DFT results

Na$_2$H$_2$S$_3$O$_{10}$F$_2$ (C2) by r²SCAN+rVV10 → total magnetic moment per atom 0.00 Bohr magnetons per atom
GaYTeO$_6$ (P$\bar{3}$1c) by r2SCAN → total magnetic moment per atom 0.00 Bohr magnetons per atom
Mn$_2$SrO$_4$ (P2$_1$/m) by r2SCAN → total magnetic moment per atom 0.00 Bohr magnetons per atom
Cr$_2$BaO$_4$ (Fd$\bar{3}$m) by r²SCAN+U → enthalpy of formation -2.40 eV per atom